Simulation summary

According to BEEF-vdW on rev-vdW-DF2 geometries, an ordered monolayer of the carboxylic acid C11H5F17O2 (R-COOH → RCOO* + ½ H2, R = 1H,1H,2H,2H-perfluorodecyl) on clean Cu(111) (3.04 molecules per nm², 1 per cell) (remark: not checked against measurements) has a reaction energy per molecule (from the uncoated surface and the gas, negative if favourable) of -1.25 eV and a work function of the uncoated surface of 4.98 eV.